First-principles data

r2SCAN with half a core hole predicts that an O atom (neighbours Zn at 1.89 Å (which has 4 O), Ga at 1.92 Å (4 O), Ga at 2.09 Å (6 O), In at 2.18 Å (6 O)) in amorphous InGaZnO4 (defect-free, quenched sample 6, 1 eV broadening, energy scale calibrated to ZnO's measured peak) (remark: such values missed their lab check; a learned potential made the glass) has an O K-edge XANES onset energy at σ = 0.25 Mb of 532.91 eV, a normalized first moment of the O K-edge XAS spectrum over 528–548 eV of 539.06 eV, an energy position of peak 1 of 4 in the O K-edge X-ray absorption near-edge structure of 535.1 eV, an O K-edge photoabsorption peak location (no. 2 of 4) of 538.5 eV, an O K-edge XAS peak energy E_peak (3rd of 4) of 541.1 eV and a location of the 4th of 4 maxima in the O K-edge absorption cross-section of 546.2 eV.
scalar-relativistic r2SCAN predicts that an isolated pair of neutral V and Tl atoms (lowest electronic state found, spin-unrestricted) has a S² expectation value at an internuclear distance of 1.3 Å of 12.01, a S² expectation value at an internuclear distance of 1.4 Å of 6.46, a S² expectation value at an internuclear distance of 1.5 Å of 6.42, a S² expectation value at an internuclear distance of 1.6 Å of 6.40, a S² expectation value at an internuclear distance of 1.8 Å of 12.01 and a S² expectation value at an internuclear distance of 2 Å of 12.01.